Simulation summary

compound; space group; system; method; result
ordered Ga₀.₂₅Sc₀.₂₅In₀.₅N; Cm; -1% (100) biaxial strain; PBEsol; lowest zone-center optical phonon frequency (negative if imaginary) 114.4 cm⁻¹
ordered Cs₀.₄Li₀.₆At; C2/m; +2.4% (100) biaxial strain; HSE06; "longest At bond length in the first coordination shell 2.890 Å; strain perpendicular to the (100) plane -2.103 %"
BeCu2BrCl3; Cm; -2.4% biaxial strain in the (010) plane; GFN1-xTB (tight binding); "E_strain 3.961 meV/atom; mean in-plane stress σ∥ (positive = tensile) -1.164 GPa"
SrNiSO₆; P312; -; r2SCAN; electron band mass 2.97 m_e